Computed values

Task: estimate the r²SCAN+U result for Fe₂O₅ (space group I422, #97).
Answer: incompressibility 115 GPa

Q: What does r²SCAN give for Ta2Ru3 (space group I4/mmm)?
A: The incompressibility is 253 GPa.

Task: estimate the LDA result for PtLiSb (space group P6₃/mmc, #194).
Answer: incompressibility 113 GPa

Task: estimate the r²SCAN+U result for Rh₄MnCu₃O₉ (space group P6̄m2, #187).
Answer: incompressibility 195 GPa